First-principles data

crystal & space group & case & functional & remark & result \\
\hline
orthorhombic MgSc$_{3}$In & Cmcm, #63 & (010) surface plane, 10.3-Å-thick slab & BEEF-vdW & - & density of states within about 0.2 eV of the Fermi level 1.618 states/eV per atom \\
NbRh$_{2}$Al$_{3}$ & - & slab cut parallel to the (110) plane, ≈8-Å-thick layer with the outermost Al substituted by Ag, indices in the ordered crystal's lattice basis & HSE06 hybrid DFT & - & density of states within about 0.2 eV of the Fermi level 0.430 states/eV per atom \\
hexagonal Pd$_{6}$SnTe$_{2}$ & P$\bar{6}$2m, #189 & (10$\bar{1}$0) surface plane, 12.9-Å-thick slab & DFT (PBEsol) & - & density of states within about 0.2 eV of the Fermi level 0.409 states/eV per atom \\
tetragonal Hf$_{8}$Sn & I4/mmm, #139 & (101) surface plane, 7.8-Å-thick slab & r2SCAN meta-GGA & - & density of states within about 0.2 eV of the Fermi level 1.235 states/eV per atom \\
BaZn2Sb2 & P4/nmm & - & r2SCAN+SOC & doubtful & density of states within about 0.2 eV of the Fermi level 0.327 states/eV per atom \\
Mg$_{6}$MnGa$_{2}$ & - & slab cut parallel to the (10$\bar{1}$0) plane, ≈14-Å-thick layer with the outermost Ga substituted by In, indices in the ordered crystal's lattice basis & BEEF-vdW & - & density of states within about 0.2 eV of the Fermi level 0.635 states/eV per atom; spin polarisation near the Fermi level -34.78 %; largest spin moment on one atom 3.322 μB \\
C40 VSi2 & P6222 & - & HISS & - & density of states within about 0.2 eV of the Fermi level 0.337 states/eV per atom \\
tetragonal ordered Mg$_{2.5}$Zn$_{0.5}$Ga$_{2}$ & P4/mmm, #123 & - & r2SCAN+SOC & - & density of states within about 0.2 eV of the Fermi level 0.310 states/eV per atom \\
tetragonal Hf$_{2}$Sb & I4/mmm, #139 & (001) surface plane, 18.9-Å-thick slab & r2SCAN+rVV10 & - & density of states within about 0.2 eV of the Fermi level 1.053 states/eV per atom \\
rhombohedral Mo$_{2}$CoNiSi$_{2}$ & R3m, #160 & (11$\bar{2}$0) surface plane, 7.7-Å-thick slab & r2SCAN meta-GGA & - & density of states within about 0.2 eV of the Fermi level 0.897 states/eV per atom \\
tetragonal IrAl$_{3}$ & P4$_{2}$/mnm, #136 & (100) surface plane, 16.3-Å-thick slab & HSE06 hybrid DFT & - & density of states within about 0.2 eV of the Fermi level 0.267 states/eV per atom \\
monoclinic La$_{3}$IrPt & C2/m, #12 & (001) surface plane, 9.4-Å-thick slab & DFT (PBEsol) & - & density of states within about 0.2 eV of the Fermi level 0.747 states/eV per atom \\
rhombohedral BaRhCu$_{2}$ & R3m, #160 & (11$\bar{2}$0) surface plane, 6.4-Å-thick slab & HSEsol+SOC & - & density of states within about 0.2 eV of the Fermi level 0.374 states/eV per atom \\
tetragonal Hf$_{2}$RuSi$_{2}$ & P4/mbm, #127 & - & r2SCAN+SOC & - & density of states within about 0.2 eV of the Fermi level 0.309 states/eV per atom \\
tetragonal MgV$_{2}$Rh$_{3}$ & P4/mmm, #123 & (110) surface plane, 8.0-Å-thick slab & HSE12 & doubtful & density of states within about 0.2 eV of the Fermi level 0.417 states/eV per atom \\
BaRh2Ge2 & I4/mmm & (101) surface, 3.9 Å film & DFT-LDA & doubtful & density of states within about 0.2 eV of the Fermi level 0.624 states/eV per atom \\